Computed values

Formula	Space group	Case	Method	Result	measured
NbCo2Ag	Fm-3m	-	DFT-LDA	spectral reflectance at 589 nm 53.80 %; RI at 589 nm 3.754; extinction coefficient κ (λ = 589 nm) 3.147; RI at 193 nm 1.132; extinction coefficient κ (λ = 193 nm) 1.650	-
C₁₆H₆S₆	C2/c, no. 15	at 1.5 GPa	r2SCAN+D3(BJ)-ATM	conduction-band effective mass 2.47 m0	-
Ga₄As₃Sb	P-43m, no. 215	-	HSE06 hybrid DFT	calculated E_gap 0.78 eV	GaAs0.75Sb0.25 (alloy, F-43m): band gap 1.08 eV (film, 300 K, photoemission)
Sr₂MgH₆	P-3m1, no. 164	+1% uniaxial strain along [11-20]	HSE06 hybrid DFT	calculated E_gap 3.67 eV	-
CaCd₂S₃	C2/m, no. 12	on the lattice of CaMg2S3	r2SCAN meta-GGA	conduction-band effective mass 0.44 m0	-
Zr₂TiSe₃Te₃	P3m1, no. 156	-	r2SCAN+D3(BJ)	heat of formation -1.24 eV/atom	-
V₂WCr₂	R-3m, no. 166	-	r2SCAN meta-GGA	volume per atom 13.0 Å3/atom	-
HfMnO₄	P2₁/c, no. 14	-	r2SCAN+rVV10	net magnetization 0.00 Bohr magnetons per atom	-